Q: What does HSE06 give for the (001) surface of monoclinic Mg2YGa4 (space group C2/c, No. 15) (film thickness 14.4 Å)?
A: The work function is 3.9 eV.

Task: estimate the r2SCAN result for the (11-20) surface of trigonal CoAg (space group P3m1, No. 156) (film thickness 6.7 Å).
Answer: work function 4.2 eV

Task: estimate the r2SCAN result for the (110) surface of LaRhP (space group I41md) (7.2 Å film).
Answer: work function 3.4 eV

Task: estimate the PBEsol result for the (0001) surface of rhombohedral ZrTi2Ni9 (space group R-3m, No. 166) (film thickness 6.2 Å).
Answer: work function 5.0 eV

Q: What does HSE06 give for the (110) surface of V3W2Al (space group P4/mmm) (8.8 Å film)?
A: The work function is 5.0 eV.

Q: What does HSE06 give for the (100) surface of La5Ir2Zn5 (space group C2/m) (17.2 Å film)?
A: The work function is 2.6 eV.

Task: estimate the HSE06 result for the (100) surface of tetragonal Zr2TiGa2 (space group P4/mbm, No. 127) (film thickness 10.5 Å).
Answer: work function 3.8 eV

Q: What does PBEsol give for the (11-20) surface of La3ZnN (space group R-3c) (10.6 Å film)?
A: The work function is 2.3 eV.

Task: estimate the HSE06 result for the (10-11) surface of rhombohedral FeRh4Si2 (space group R-3m, No. 166) (film thickness 6.9 Å).
Answer: work function 4.4 eV

Q: What does HSE06 give for a slab model of the (010) surface of Sr5Si4 (slab thickness of about 7 Å) (remark: doubtful: this k-mesh is coarse for a metal)?
A: The work function is 3.2 eV.

Task: estimate the HSE06 result for the (110) surface of tetragonal Ti4Nb3 (space group I4/mmm, No. 139) (film thickness 11.5 Å).
Answer: work function 4.6 eV

Task: estimate the HSE06 result for the (110) surface of Sc2Hf2N3 (space group C2/m) (9.1 Å film).
Answer: work function 3.5 eV